{"compound": "amorphous ternary oxide containing indium and gallium in a mole ratio of 2 to 1", "system": "O atom (bonded to 2 In and 1 Ga; to 3 In and 1 Ga without the defect; 2.98 Å from the defect) at interstitial H (charge -1; as a hydroxyl; nearest metals In at 2.8 Å, In at 2.8 Å, In at 3.0 Å, In at 3.0 Å and In at 3.2 Å)", "method": "HSE06 on r²SCAN geometries", "remark": "such values missed their lab check; a learned potential made the glass; metals trap two of the electrons, and in HSE06 such forms are almost never as stable as charge +1; includes a lasting rearrangement of the glass", "nuclear quadrupole coupling constant C_Q of ¹⁷O [MHz]": 5.91}
{"compound": "amorphous In-Ga oxide (In:Ga = 1:5)", "system": "O atom (bonded to 1 In and 2 Ga; 2.72 Å from the defect) at interstitial H (charge -1; as H on metal; nearest metals Ga at 1.5 Å, Ga at 2.2 Å, Ga at 2.6 Å, Ga at 3.2 Å and Ga at 3.3 Å)", "method": "HSE06 on r²SCAN geometries", "remark": "such values missed their lab check; a learned potential made the glass; usually not the lowest form at this charge", "nuclear quadrupole coupling constant C_Q of ¹⁷O [MHz]": 6.43}
{"compound": "amorphous ternary oxide containing indium and gallium in a mole ratio of 1 to 1", "system": "O atom (bonded to 2 In and 2 Ga; to 1 In and 2 Ga without the defect; 2.59 Å from the defect) at interstitial H (charge -1; as H on metal; nearest metals Ga at 1.6 Å, In at 2.0 Å, Ga at 2.7 Å, In at 2.7 Å and Ga at 3.3 Å)", "method": "HSE06 on r²SCAN geometries", "remark": "such values missed their lab check; a learned potential made the glass; usually not the lowest form at this charge", "nuclear quadrupole coupling constant C_Q of ¹⁷O [MHz]": -2.07}
{"compound": "amorphous ternary oxide containing indium and gallium in a mole ratio of 1 to 2", "system": "O atom (bonded to 1 In and 2 Ga at 1.83 to 2.16 Å), melt-quench model no. 3, without defects", "method": "r²SCAN with semicore states", "remark": "such values missed their lab check; a learned potential made the glass; the sign means little, as η is near 1", "nuclear quadrupole coupling constant C_Q of ¹⁷O [MHz]": 4.48}
{"compound": "amorphous mixed oxide of indium, gallium and zinc in the atomic proportions 4:1:1", "system": "O atom (bonded to 1 In, 1 Ga and 1 Zn at 1.82 to 2.08 Å), melt-quench model no. 5, without defects", "method": "LAK on r²SCAN geometries", "remark": "such values missed their lab check; a learned potential made the glass", "nuclear quadrupole coupling constant C_Q of ¹⁷O [MHz]": 3.95}
{"compound": "amorphous In-Zn oxide (In:Zn = 1:3)", "system": "O atom (bonded to 4 Zn; 3.92 Å from the defect) at interstitial H (charge +1; as a hydroxyl; nearest metals Zn at 2.3 Å, Zn at 2.4 Å, In at 2.6 Å, In at 2.8 Å and In at 2.9 Å)", "method": "LAK on r²SCAN geometries", "remark": "such values missed their lab check; a learned potential made the glass", "nuclear quadrupole coupling constant C_Q of ¹⁷O [MHz]": -2.06}
{"compound": "amorphous ternary oxide containing indium and zinc in a mole ratio of 2 to 1", "system": "O atom (bonded to 2 In and 1 Zn; 2.96 Å from the defect) at an O vacancy holding one H (charge +1; as H on metal; the missing O was bonded to 4 In; nearest metals In at 1.9 Å, In at 2.4 Å, In at 2.4 Å, In at 2.8 Å and Zn at 3.5 Å)", "method": "r2SCAN", "remark": "such values missed their lab check; a learned potential made the glass", "nuclear quadrupole coupling constant C_Q of ¹⁷O [MHz]": 4.64, "EFG tensor asymmetry": 0.46}
{"compound": "amorphous mixed oxide of indium, gallium and zinc in the atomic proportions 2:3:1", "system": "O atom (bonded to 3 In; 3.19 Å from the defect) at an O vacancy holding one H (charge +1; as H on metal; the missing O was bonded to 2 In and 2 Ga; nearest metals Ga at 1.9 Å, Ga at 2.4 Å, In at 2.4 Å, In at 2.8 Å and In at 3.4 Å)", "method": "r2SCAN", "remark": "such values missed their lab check; a learned potential made the glass", "nuclear quadrupole coupling constant C_Q of ¹⁷O [MHz]": 6.30, "EFG tensor asymmetry": 0.33}